With LAK, we obtain for BiYBa (I4/mmm) a mean density of states in a window of roughly ±0.2 eV centred on EF of 1.331 states/eV per atom.

With DFT (r2SCAN), we obtain for Y3Ru4Sb (R-3m) a mean density of states in a window of roughly ±0.2 eV centred on EF of 0.493 states/eV per atom.